DFT results

BaSrO4 (Cmmm, no. 65), -1% isotropic strain within the (100) plane by PBEsol+D3 => mean atomic volume 14.7 A^3/atom
PbSnSSe (R3m, no. 160) by DFT (LDA) => mean atomic volume 25.2 A^3/atom
RhCo4 (I4/m, no. 87) by BEEF-vdW => mean atomic volume 11.9 A^3/atom
TaNbV3Al (R3m, no. 160) by BEEF-vdW => mean atomic volume 15.3 A^3/atom